Computed values

## wurtzite AlN [P63mc], Zr on Al's site next to interstitial N, charge -1, spin 1/2, about C1 symmetry, nucleus: Al with 5 N at 1.89 to 1.97 Å, 1.89 Å from the atom with the most spin
DD-PBE0 on HSE06 geometries results
remark: this charge is never the stable one
quadrupole coupling eQVzz/h of ²⁷Al: 4.39 MHz
net spin on the atom (in its Voronoi cell): 0.001 electrons